DFT results

1. corundum (Al2O3), zinc–germanium defect pair (Zn(Al)–Ge(Al)), charge -1, spin 1/2, about C3 symmetry, nucleus: Ge with 6 O at 1.99 to 2.07 Å, part of the defect and with the most spin: HSE06 (remark: this charge is never the stable one) germanium-73 quadrupole coupling constant (QCC) 10.3 MHz, electric field gradient asymmetry parameter 0.00, site spin magnetisation (Voronoi-cell integration) 0.411 electrons, spin-up minus spin-down s occupation in the atom's PAW sphere 0.416 electrons, p-orbital spin population in the atom's PAW sphere 0.025 electrons, d-orbital spin population in the atom's PAW sphere -0.002 electrons
2. argutite (GeO2), ruthenium at the germanium position, charge 0, spin 1, about D2h symmetry, nucleus: Ge with 6 O at 1.86 to 1.92 Å, 2.91 Å from the atom with the most spin, mean of 2 alike: DD-PBE0 on HSE06 geometries germanium-73 quadrupole coupling constant (QCC) -23.3 MHz, site spin magnetisation (Voronoi-cell integration) -0.002 electrons
3. AlN, lithium–germanium defect pair (Li(Al)–Ge(Al)), charge +1, spin 1, about C1 symmetry, nucleus: Ge with 4 N at 1.82 to 1.89 Å, part of the defect, 5.01 Å from the atom with the most spin: PBEsol on HSE06 geometries (remark: the ground state is unsure) germanium-73 quadrupole coupling constant (QCC) 21.7 MHz, site spin magnetisation (Voronoi-cell integration) 0.000 electrons
4. hexagonal La2O3, vacancy–germanium defect pair (V(La)–Ge(La)), charge -1, spin 1/2, about C1 symmetry, nucleus: Ge with 4 O at 1.76 to 1.79 Å, part of the defect, 3.37 Å from the atom with the most spin: PBEsol on HSE06 geometries (remark: this charge is never the stable one) germanium-73 quadrupole coupling constant (QCC) -17.8 MHz, site spin magnetisation (Voronoi-cell integration) -0.001 electrons